DFT results

gaseous tetrakis(diethylamido)hafnium (Hf(NEt2)4), Hf atom (bonded to 4 N), molecule in vacuo / r²SCAN+rVV10 / minimum Hf–N bond length 2.04 Å / Hf-N bond length (max) 2.05 Å
(0001)-oriented β-Si3N4 with surface concentrations of 6.0 × 10¹⁴ NH2/cm² and 6.0 × 10¹⁴ NH/cm², Hf atom (in C6H19HfN4; bonded to 3 N, and to 2 N of the surface) of the adsorbed product of the step N-Hf(NEtMe)3* + N2H4 → N-Hf(NEtMe)2(NHNH2)* + HNEtMe (earlier: Hf(NEtMe)4 binds at N-H and loses NEtMe as HNEtMe), adsorbate coverage of 0.67 per nm² / r²SCAN+rVV10 (remark: the product may have lower forms) / minimum Hf–N bond length 2.05 Å / Hf-N bond length (max) 2.12 Å / min. Hf-N bond length (to surface) 2.11 Å / longest Hf–N bond length to the surface 2.53 Å / height relative to the topmost heavy atom of the surface before adsorption 1.5 Å